| Compound | Symmetry | Method | Result |
|---|---|---|---|
| orthorhombic BeSnPAs | I2_12_12_1, No. 24 | GGA-PBEsol | formation energy -0.19 eV/atom |
| NbGaPd2 | F222 | r2SCAN+SOC | average volume per atom 15.4 Å³ per atom |
| orthorhombic HfTeH2 | Pmn2_1, No. 31 | r²SCAN | crystal density 9.238 g/cc; average nearest-neighbour interatomic distance 2.190 Å; lattice parameter a 3.606 Å; lattice constant b 5.436 Å; unit-cell edge length c 5.651 Å; Te-site bond length averaged over the 14 nearest neighbours 3.082 Å |
| orthorhombic RhAgCu2 | Pmm2, No. 25 | r²SCAN | electrical resistivity at 300 K 12.8 μΩ·cm |